| compound | space group | functional | remark | ΔE_mix vs. I4mm InGeGaTe3 and I4mm InGeGaSe3 [meV per atom] |
|---|---|---|---|---|
| In2Ge2Ga2TeSe5 | Amm2 | r²SCAN | doubtful: the cell and its end members may not have kept one structure | -4.801 |